First-principles data

r2SCAN+D3(BJ)+SOC run on PtS2, sheet, two layers, turned 180°, S over a deeper S finished: adhesion energy between the two layers = 0.376 J/m²